bare Cu(111), reaction C4H10O3P* → C4H9* + HO3P* at a full inhibitor layer of butylphosphonic acid (bound by BuPO3H2 → PC4H10O3* + ½ H2; 5.4 per nm²), 1.48 nm² cell
functional: r2SCAN+rVV10
remark: this method missed its lab check on layers' densities and losses; a higher saddle may lie on the way; a surface atom is also pulled from its site; other bonds change too
activation barrier: 2.98 eV

α-AlF₃(01-12) at its fivefold-coordinated site, ligand transfer F* + GaCl3 → Cl* + GaFCl2, which hands Cl to a top Al atom (originally bonded to 5 F), 1.92 nm² cell
functional: r2SCAN+rVV10
remark: this method missed its lab check on barriers; no saddle was found; the ligand ends on another atom
activation barrier (from the adsorbed state): 2.62 eV

Ge(100)-(2×1) passivated with one Cl per dimer atom (two per dimer), etch step (*Ge)2GeCl2 → the surface without it + GeCl2(g) (GeCl2 leaving; once the site has reacted with 1 Cl2), 1.28 nm² cell
functional: r2SCAN+rVV10
remark: this method missed its lab check on barriers; a lower path may exist; includes the strain of a crowded layer
activation barrier: 0.80 eV
reverse barrier (from the adsorbed products): 0.14 eV
overall barrier (largest rise from any state to a later one, desorption included): 0.99 eV

hydrogenated amorphous silicon, with 10% H (modelled as H12Si108), reaction Si-Si + H2O → Si-OH + H-Si of one molecule with one Si-Si bond, at the bond with the lowest transition state found
functional: r2SCAN on r2SCAN+rVV10 geometries
remark: barely checked against measurements; a learned potential made the glass; probably about 0.2 eV too low, to judge by coupled cluster on molecules
activation barrier (from the molecule's lowest state beside the bond): 1.09 eV

beta-ZrF₄ (100), ligand transfer F* + BCl3 → Cl* + BFCl2, which hands Cl to a top Zr atom (originally bonded to 6 F; already with 2 Cl in place of as many F), 1.54 nm² cell
functional: HSE06-D3(BJ)//r2SCAN+rVV10
remark: r2SCAN+rVV10 missed its lab check on barriers
activation barrier (from the adsorbed state): 0.90 eV
transition-state energy (relative to the separated reactants): 0.42 eV
reverse barrier (from an intermediate): 0.20 eV

otherwise H-covered 4H-SiC(000-1) with bilayer steps, reaction C3H8(g) → CH(CH3)2* + H* (dissociative adsorption; CH(CH3)2 goes to the Si atom and H to the C atom) at an atom of a step's edge and a top atom bonded to it (bare Si and bare C), 2.62 nm² cell
functional: ωB97M-V//r2SCAN+rVV10
remark: r2SCAN+rVV10 missed its lab check on barriers
activation barrier (from the adsorbed state): 1.73 eV
transition-state energy (relative to the separated reactants): 1.27 eV
reverse barrier: 3.71 eV
overall barrier (largest rise from any state to a later one): 1.73 eV

otherwise uncovered (10-10) surface of GaN, reaction NH2* → NH* + H* (decomposition of an adsorbed fragment; the group's H moves to a surface N atom that is three or more bonds from its site, and its N atom bonds to a surface Ga atom that is two bonds from its site) at two bonded surface atoms (Ga-NH2 and N-H), 1.32 nm² cell
functional: RPBE//r2SCAN+rVV10
remark: r2SCAN+rVV10 missed its lab check on barriers
activation barrier (from an intermediate): 1.52 eV
reverse barrier: 1.15 eV

bare TiN(100) slab, reaction SiMe(NMe2)3 → C7H20N3Si* + H* (by C-H scission, with the H going to the surface's N; SiMe(NMe2)3 = tris(dimethylamino)(methyl)silane), 1.16 nm² cell
functional: optB88-vdW//r2SCAN+rVV10
remark: r2SCAN+rVV10 missed its lab check on barriers
activation barrier (from the adsorbed state): 1.15 eV
transition-state energy (relative to the separated reactants): -0.10 eV

β-Si₃N₄(0001) terminated with 6.0 NH₂ and 6.0 NH groups per nm², reaction N-SiH2(NEt2)* + NH2 → N-SiH(NEt2)* + NH3 (hydrogen abstraction by a radical; following N-H* + SiH2(NEt2)2 → N-SiH2(NEt2)* + HNEt2; the grafted Si is bonded to one NH of the surface), 1.50 nm² cell
functional: HSE06-D3(BJ)//r2SCAN+rVV10
remark: not checked against measurements
activation barrier (from the adsorbed state): 0.05 eV
transition-state energy (relative to the separated reactants): -0.19 eV
reverse barrier (from the adsorbed products): 1.05 eV
overall barrier (largest rise from any state to a later one, desorption included): 0.33 eV

hydroxylated α-cristobalite SiO₂(101) (4.9 OH/nm², single silanols), etch step (*O)SiF3 + HF(g) → *OH + SiF4(g) (HF breaking the last Si-O back bond), 1.63 nm² cell
functional: HSE06-D3(BJ)//r2SCAN+rVV10
remark: r2SCAN+rVV10 missed its lab check on barriers
activation barrier (from the adsorbed state): 1.25 eV
transition-state energy (relative to the separated reactants): 0.70 eV
reverse barrier (from the adsorbed products): 0.97 eV

amorphous MoO₃, OH coverage 4.1 nm⁻² (native MoOx model), reaction Ru(acac)2(CO)2 → Ru(acac)2(CO)* + CO (Ru(acac)2(CO)2 = bis(acetylacetonato)dicarbonylruthenium), 1.46 nm² cell
functional: HSE06-D3(BJ)//r2SCAN+rVV10
remark: r2SCAN+rVV10 missed its lab check on barriers; from a constrained structure, not a true saddle; its electronic state is in doubt; one patch of a glass that a learned potential made
activation barrier (from the adsorbed state): 1.76 eV
transition-state energy (relative to the separated reactants): 0.50 eV

non-crystalline Si₄O₅N₂, reaction Si-N + HF → Si-F + H-N of one molecule with one Si-N bond, at the bond with the lowest transition state found
functional: rev-vdW-DF2 on r2SCAN+rVV10 geometries
remark: barely checked against measurements; a learned potential made the glass; probably about 0.2 eV too low, to judge by coupled cluster on molecules; the attacked bond doesn't fully break
activation barrier (from the molecule's lowest state beside the bond): 0.24 eV

Si(100)-(2×1) passivated with one H per dimer atom (two per dimer), etch step (*Si)2Si(OH)2 + H2O(g) + H2O(g) → (*Si)Si(OH)3 + *SiH + H2O(g) (H2O breaking the Si-Si back bond, with a second H2O as the proton's relay; once the site has reacted with 1 H2O), 1.18 nm² cell
functional: HSE06-D3(BJ)//r2SCAN+rVV10 with a CCSD(T) cluster correction
remark: r2SCAN+rVV10 missed its lab check on barriers
activation barrier (from the adsorbed state): 1.58 eV
transition-state energy (relative to the separated reactants): 0.63 eV
reverse barrier (from the adsorbed products): 1.74 eV

hydroxylated anatase TiO2(001), with 4.7 terminal OH per nm², reaction O-Ti(OiPr)3* + O3 → O-Ti(OiPr)2(OCMe2-OOOH)* (oxidant's insertion; following O-H* + Ti(OiPr)4 → O-Ti(OiPr)3* + iPrOH; the grafted Ti is bonded to one O and one OH of the surface), 1.28 nm² cell
functional: HSE06-D3(BJ)//r2SCAN+rVV10
remark: not checked against measurements; one determinant describes ozone poorly
activation barrier (from the adsorbed state): 0.09 eV
transition-state energy (relative to the separated reactants): 0.07 eV
reverse barrier: 2.63 eV
overall barrier (largest rise from any state to a later one): 0.09 eV

amorphous Si₂N₂O functionalized with NH₂ at 1.7/nm², OH at 3.4/nm² and NH at 3.4/nm², reaction O-H* + BCl3 → O-BCl2* + HCl, 1.18 nm² cell
functional: HSE06-D3(BJ)//r2SCAN+rVV10
remark: r2SCAN+rVV10 missed its lab check on barriers; a lower path may exist; a proton moves first, over the path's highest saddle; includes a surface proton's move; its edge-sharing tetrahedra may be unusually reactive; one patch of a glass that a learned potential made; the slab has a lower form
activation barrier (from the adsorbed state): 0.33 eV

Si₀.₅Ge₀.₅(100)-(2×1), with one H on each dimer atom, etch step (*Ge)2(*GeH)SiF + HF(g) + H2O(g) → (*Ge)2SiF2 + *GeH2 + H2O(g) (HF breaking the Si-Ge dimer bond, with H2O as the proton's relay), at a site where one Si atom starts bonded to F at 1.61, Ge at 2.38, Ge at 2.39, Ge at 2.45 Å, 1.22 nm² cell
functional: RPBE//r2SCAN+rVV10
remark: r2SCAN+rVV10 missed its lab check on barriers; a higher saddle may lie on the way; a lower path may exist; one random arrangement of the alloy; the saddle covers only a later part of the step
activation barrier (from the adsorbed state): 1.18 eV
transition-state energy (relative to the separated reactants): 0.91 eV

amorphous Al2O3 with 7.2 OH per nm², reaction [C2H5O]* + Mo(PhEt)2 → [C2H5O]Mo(PhEt)* + PhEt (Mo(PhEt)2 = bis(ethylbenzene)molybdenum) at a full inhibitor layer of ethanol (bound by EtOH + OH* → C2H5O* + H2O; 5.4 per nm²), 1.11 nm² cell
functional: optB88-vdW//r2SCAN+rVV10
remark: not checked against measurements; an unconfirmed saddle; crowded by its periodic images; one patch of a glass that a learned potential made; the slab has a lower form
activation barrier (from the adsorbed state): 2.75 eV

amorphous SiN:H network in which H makes up 20% of the atoms (Si₄₄N₆₂H₂₆ cell), reaction Si-H + H2 → Si-H + H2 of one molecule with one Si-H bond, at the bond with the lowest transition state found
functional: PBE0-D3(BJ) on r2SCAN+rVV10 geometries
remark: barely checked against measurements; the glass is a bond-switching model; probably about 0.2 eV too low, to judge by coupled cluster on molecules
activation barrier (from the molecule's lowest state beside the bond): 1.80 eV

amorphous HfO₂ with 6.7 OH/nm², reaction Hf(NEtMe)4 → HfC12H32N4(H)* (in which the surface's O-H bond parts, with what it took from the surface in brackets; Hf(NEtMe)4 = tetrakis(ethylmethylamido)hafnium) at a full inhibitor layer of bis(dimethylamino)dimethylsilane (bound by SiMe2(NMe2)2 + H* → SiC4H12N* + C2H7N; 1.7 per nm²), less one molecule per cell,, 1.19 nm² cell
functional: r2SCAN+rVV10
remark: not checked against measurements; crowded by its periodic images; one patch of a glass that a learned potential made
activation barrier (from the adsorbed state): 0.07 eV

hydroxylated rutile SnO2(110), with 4.7 terminal OH and 4.7 bridging OH per nm², reaction O-H* + HfCl4 → O-HfCl3* + HCl (first ligand exchange), 1.29 nm² cell
functional: HSE06-D3(BJ)//r2SCAN+rVV10
remark: r2SCAN+rVV10 missed its lab check on barriers; a higher saddle may lie on the way; a more strongly bound state lies off this path; sensitive to the slab's thickness
activation barrier (from the adsorbed state): 0.70 eV
overall barrier (largest rise from any state to a later one, desorption included): 0.96 eV

(0001) facet of hexagonal La₂O₃ bearing 10.0 hydroxyl (OH) groups per square nanometer, reaction OH* + aniline → NHPh* + H2O, 1.20 nm² cell
functional: HSE06-D3(BJ)//r2SCAN+rVV10
remark: r2SCAN+rVV10 missed its lab check on barriers; includes a rearrangement of the surface; the slab has a lower form; the surface has many forms, and lower ones may exist
activation barrier (from the adsorbed state): 0.36 eV

Co (0001), bare, reaction Mo(MeCp)(CO)2(NO) → Mo(MeCp)(CO)2* + NO* (Mo(MeCp)(CO)2(NO) = dicarbonyl(methylcyclopentadienyl)(nitrosyl)molybdenum), 0.84 nm² cell
functional: rev-vdW-DF2//r2SCAN+rVV10
remark: r2SCAN+rVV10 missed its lab check on barriers; a higher saddle may lie on the way; other bonds change too
activation barrier (from the adsorbed state): 0.30 eV
transition-state energy (relative to the separated reactants): -2.78 eV

non-crystalline Al₂SiO₅, reaction Al-O + H2O → Al-OH + H-O of one molecule with one Al-O bond, at one 1.87 Å bond picked as typical, with the attacked Al bonded to 5 O, and the leaving O to 4 Al at angles of 84°, 123° and 138° to the bond
functional: rev-vdW-DF2 on r2SCAN+rVV10 geometries
remark: barely checked against measurements; a learned potential made the glass; other bonds change too; probably about 0.2 eV too low, to judge by coupled cluster on molecules; the search is unsure in glasses with a metal; the highest of 2 saddles; includes the molecule's move from another atom, where it may react more easily
activation barrier (from the molecule's lowest state beside the bond): 2.09 eV

amorphous Ta₂O₅ with 4.7 OH/nm², reaction C6H6N* + H2 → aniline + H* at a full inhibitor layer of aniline (bound by aniline + OH* → C6H6N* + H2O; 3.9 per nm²), 1.27 nm² cell
functional: optB88-vdW//r2SCAN+rVV10
remark: r2SCAN+rVV10 missed its lab check on layers' densities and losses; one patch of a glass that a learned potential made; the slab has a lower form
activation barrier (from the adsorbed state): 1.33 eV
transition-state energy (relative to the separated reactants): 1.25 eV
reaction energy (from the separated reactants to the adsorbed products): 0.87 eV
reaction energy (from the separated reactants to the separated products): 1.71 eV
desorption energy of the gaseous product: 0.85 eV

bare Rh(111) facet, reaction MoO2Cl2 → MoO2Cl* + Cl* (dissociative adsorption), 0.99 nm² cell
functional: r2SCAN+rVV10
remark: this method missed its lab check on barriers; no saddle was found; r2SCAN+rVV10's magnetism here may be an artefact
activation barrier (from the start of the path): 0.00 eV

H-covered AlN(0001)-2×2 with N adatoms, reaction Al(CH3)3(g) + H* → Al(CH3)2* + CH4(g) (exchange with a surface group; the molecule's C atom bonds to the surface group's H atom, and the rest of the molecule stays on the surface) at a surface N adatom, 1.00 nm² cell
functional: rev-vdW-DF2//r2SCAN+rVV10
remark: not checked against measurements
activation barrier (from an intermediate): 1.45 eV
transition-state energy (relative to the separated reactants): -0.08 eV
reverse barrier (from an intermediate): 2.26 eV

a-WO₃ with 4.1 OH/nm² (W native oxide model), reaction Ru(dmbd)(CO)3 → C9H9O3Ru* + H* (by C-H scission; Ru(dmbd)(CO)3 = tricarbonyl(2,3-dimethylbutadiene)ruthenium), 1.46 nm² cell
functional: optB88-vdW//r2SCAN+rVV10
remark: r2SCAN+rVV10 missed its lab check on barriers; one patch of a glass that a learned potential made
activation barrier (from the adsorbed state): 2.13 eV
transition-state energy (relative to the separated reactants): 1.13 eV

amorphous SiCN:H with a hydrogen content of 39 at.% (simulation cell Si₃₆N₂₂C₂₈H₅₄), reaction Si-CH3 + NH3 → Si-NH2 + CH4 of one molecule with one Si-CH3 bond, at the bond with the lowest transition state found
functional: r2SCAN on r2SCAN+rVV10 geometries
remark: barely checked against measurements; the glass is a bond-switching model; probably about 0.2 eV too low, to judge by coupled cluster on molecules
activation barrier (from the molecule's lowest state beside the bond): 1.84 eV

m-ZrO₂(-111) hydroxylated with 4.5 bridging OH nm⁻², reaction HfCp(OMe)3 → Hf(C5H5)(OMe)2* + OMe* (with one of the surface's OH pulled off it and onto the Hf; HfCp(OMe)3 = (cyclopentadienyl)trimethoxohafnium), 1.33 nm² cell
functional: rev-vdW-DF2//r2SCAN+rVV10
remark: r2SCAN+rVV10 missed its lab check on barriers; includes a rearrangement of the surface
activation barrier (from the adsorbed state): 1.15 eV

hydroxylated β-Ga2O3(010), with 5.8 terminal OH and 5.8 bridging OH per nm², reaction O-H* + AlMe2(OiPr) → O-AlMe(OiPr)* + CH4 (first ligand exchange), 1.37 nm² cell
functional: ωB97M-V//r2SCAN+rVV10
remark: r2SCAN+rVV10 missed its lab check on barriers
activation barrier (from the adsorbed state): 0.75 eV
transition-state energy (relative to the separated reactants): -1.40 eV
reverse barrier (from the adsorbed products): 2.36 eV

bare W(110), reaction butanal → C4H7O* + H* (by C-H scission), 1.13 nm² cell
functional: rev-vdW-DF2//r2SCAN+rVV10
remark: r2SCAN+rVV10 missed its lab check on barriers
activation barrier (from the adsorbed state): 0.33 eV
transition-state energy (relative to the separated reactants): -2.02 eV

amorphous SiBCN containing 8 atomic percent hydrogen (modeled as Si₂₈B₂₄N₅₄C₈H₁₀), reaction B-C + NH3 → B-NH2 + H-C of one molecule with one B-C bond, at the bond with the lowest transition state found
functional: PBE0-D3(BJ) on r2SCAN+rVV10 geometries
remark: barely checked against measurements; the glass is a bond-switching model; this glass's gap and easiest reactions may be those of defects; probably about 0.2 eV too low, to judge by coupled cluster on molecules
activation barrier (from the molecule's lowest state beside the bond): 1.05 eV